{"compound": "Cl-decorated •Ge≡Ge_3 center in the near-interface region of a HfO2/Ge(001) stack", "system": "in the germanium, 0.4 Å away from interface 1 with HfO2, top (001) face", "method": "DFT-HSE06", "remark": "one site in one model", "net spin moment (charge state 0) [μB]": 0.00, "length of the Cl atom's shortest bond, to Ge (charge state 0) [Å]": 2.198, "intrinsic atomic orbital (IAO) charge of the Cl atom (charge state 0) [e]": -0.23}
{"compound": "a Si dangling bond (backed by three Si) near the interface of Al2O3 on Si(001)", "system": "0.5 Å into the Si from interface 2, the lower (001) face of Si against Al2O3, total charge 0, reaction: among the atoms of Si• + HCl, a step that breaks O-H", "method": "DFT-r2SCAN", "remark": "one path at one site in one model; a more direct path may be much lower; more than one step, with one saddle converged; the path dips below its end; not checked against measurements", "reverse barrier [eV]": 0.34}
{"compound": "AuAl2", "space_group": "Fm-3m", "system": "fluorite-type structure, in shear on (001) along [110], other stresses relaxed", "method": "DFT-r2SCAN", "remark": "past the first instability in r2SCAN", "strain energy (at 28% shear strain) [meV/atom]": 232.5}
{"compound": "bare MgO(100) surface", "system": "C atom (bonded to O and 2 C, and to O of the surface) of intact adsorbed hexafluoroacetylacetone (enol), adsorption density 0.71 nm⁻²", "method": "HSE06 ΔSCF on r2SCAN+rVV10 geometries", "remark": "not checked against measurements; at best metastable, as a reacted form is lower; a bond of the surface opens", "core-level C 1s binding-energy shift (relative to C bonded to O and 2 C in gaseous Hhfac, 1.23, 1.43 and 1.54 Å from its heavy neighbours) [eV]": -1.53}
{"compound": "amorphous oxide of In and Ga in the atomic ratio 3:1", "system": "O atom (bonded to 2 In and 1 Ga at 1.86 to 2.12 Å), quenched structure 7, no defects", "method": "LAK on r2SCAN geometries", "remark": "such values missed their lab check; a learned potential made the glass", "quadrupole coupling C_Q of ¹⁷O [MHz]": 5.95}
{"compound": "a Si dangling bond (backed by three Si) with added OH near the interface of SiO2 on Si0.75Ge0.25(001) strained to Si", "system": "0.8 Å into the Si0.75Ge0.25 from interface 2", "method": "DFT-HSE06", "remark": "one site in one model; shallow levels aren't counted; a lower structure may be missing; its depth differs with its charge", "stable charge across the gap of Si0.75Ge0.25 [e]": 0.00}
{"compound": "gas-phase reaction WO2Cl2 + HN(CH3)2 → WO2(N(CH3)2)Cl + HCl", "method": "PBE0-D3(BJ)//ωB97X-D3(BJ)", "remark": "the same calculation in ωB97M-V missed its lab check on activation energies", "activation enthalpy at 298 K (from separated reactants, singlet path) [kJ/mol]": 27.5}
{"compound": "m-HfO2", "system": "defect pair of a lutetium-on-hafnium substitution and a missing oxygen atom (Lu_{Hf}–v_{O}), O site with Hf coordination number 3 and average bond distance 2.08 Å, supercell moment 0 μB for charge +1, 1 μB for charge 0, metastable atomic arrangement for charge 0", "method": "HISS", "remark": "from an extrapolated curve; such barriers missed their lab check, and real ones can be far lower", "classical capture barrier from the configuration-coordinate curves (electron capture at charge +1) [eV]": 0.06}
{"compound": "reaction Mo((CH3)3CN)2Cl2(g) + 1/2 Si2H6(g) → Mo(s) + 2 CH3C(CH2)CH3(g) + SiCl2(g) + 5/2 H2(g) + N2(g)", "method": "r2SCAN+rVV10//rev-vdW-DF2", "remark": "this method missed its lab check, putting depositions too far uphill", "electronic reaction energy [eV]": 3.20, "reaction free energy with each gas at 1 bar (200 °C) [eV]": -0.73, "reaction free energy with each gas at 1 bar (300 °C) [eV]": -1.43, "reaction free energy with each gas at 1 bar (400 °C) [eV]": -2.14}
{"compound": "cyclo[C(CH2)CHCHCHCH]* → cyclo[C(CH2)CCHCHCH]* + H* on the Si-terminated ZrSi2(021) surface (axes c < a < b)", "method": "rev-vdW-DF2", "remark": "not checked against measurements", "reaction energy (each species adsorbed separately) [eV]": -0.52}
{"compound": "polar orthorhombic (Pca21) HfO2 with Al on 6.25% of the cation sites, Gd on 6.25% of the cation sites and compensating vacancies on 3.12% of the O sites", "system": "stress-free, one quasi-random Hf28Al2Gd2O62 cell, uniform polarization reversal with the polar and spacer layers swapping roles", "method": "DFT-r2SCAN", "remark": "not checked against measurements; the polar phase is strongly distorted", "switching barrier [meV per formula unit]": 34.8, "energy of the reversed state relative to the start, with the dopants left in place [meV per formula unit]": 26.7, "spontaneous polarization (half the charge switched along c) [μC/cm²]": 31.9}
{"compound": "corundum (Al2O3)", "system": "rhenium-on-aluminum substitution (Re_{Al}), charge +1, spin 3/2, about C3 symmetry, nucleus: Re with 6 O at 1.98 to 2.02 Å, part of the defect and with the most spin", "method": "DFT-HSE06", "remark": "transition-metal guests' couplings missed their lab check; the orbital term is left out, and may be large", "axial ¹⁸⁷Re hyperfine coupling b (A∥ = a + 2b) [MHz]": 4.19}
{"compound": "isolated Ir adatom on Ni(111) under 1.5% biaxial compressive strain", "method": "RPBE", "distance to the nearest Ni atom (at the easiest hop's saddle) [Å]": 2.31, "height above the clean surface's outermost atom (at the easiest hop's saddle) [Å]": 1.82, "Bader charge (at the easiest hop's saddle) [e]": -0.31, "magnitude of its Hirshfeld spin moment (at the easiest hop's saddle) [μB]": 1.52}
{"compound": "a shorted capacitor of polar (Pca21) Hf0.5Zr0.5O2 (001) between O-ended RuO2(100) electrodes", "system": "8 cation planes thick, ordered alloy, rutile RuO2 strained to fit the film, abrupt single-domain model, polarization counted from cubic fluorite, with 1/2 H added for each outermost cation at its top interface, polarized away from the top interface", "method": "r2SCAN+rVV10", "remark": "not checked against measurements; sensitive to spin; sensitive to spin in the reference capacitor; the reference film became distorted at an interface", "shift of the top interface's electron barrier from the stoichiometric interface's [eV]": -0.61}
{"compound": "the aqueous cleavage of the Si-N bond of SiF3-N(SiH3)2 (a cluster model of silicon nitride) by HF", "system": "1 further explicit water, etchant at 1 mol/L, associative path", "method": "ωB97M-V/SMD//B3LYP-D4", "remark": "this method missed its lab check", "Gibbs energy of the third intermediate relative to the separated reactants (adduct, 25 °C) [kJ/mol]": -17.3, "Gibbs energy of the product complex relative to the separated reactants (25 °C) [kJ/mol]": -33.2}
{"compound": "non-crystalline In–Ga–Zn oxide with [In]:[Ga]:[Zn] = 1:3:2", "system": "O atom (bonded to 1 In, 1 Ga and 1 Zn; 2.79 Å from the defect) at an O vacancy with one H 3.9 Å away (charge -1; as H on metal; the missing O was bonded to 2 Ga and 1 Zn; the metals nearest to the vacant site are Zn at 1.2 Å, Ga at 1.8 Å, Ga at 2.2 Å, Zn at 3.1 Å and Zn at 3.6 Å)", "method": "HSE06 on r2SCAN geometries", "remark": "such values missed their lab check; a learned potential made the glass; metals trap two of the electrons, and in HSE06 such forms are almost never as stable as charge +1; includes a lasting rearrangement of the glass", "quadrupole coupling C_Q of ¹⁷O [MHz]": 4.66}